DFT-r2SCAN run on Si₀.₇₅Ge₀.₂₅(110)/SiO₂ interface with Si₀.₇₅Ge₀.₂₅ pseudomorphically strained to Si, Si dangling bond (backed by three Si, a centre of the Pb family) near the interface, 0.9 Å into the Si0.75Ge0.25 from interface 1, total charge 0, reaction: Si• + HF → Si-F + H (remark: one path at one site in one model; the released atom ends up bonded, not free; not checked against measurements) finished: forward barrier = 1.03 eV, reverse barrier = 1.20 eV, reaction energy (final less initial state) = -0.17 eV
RPBE run on ordinary In-O bond in the near-interface region of a-SiO₂ on a-InGaZnO₄, model 2, 0.4 Å into the amorphous SiO2 from interface 1, total charge 0, reaction: In-O + H2O → In-OH + H-O (remark: one path at one site in one model; the bonds that change differ from those named; an end point may not be fully relaxed; the start differs between HSE06 and r2SCAN; not checked against measurements) finished: forward barrier = 1.31 eV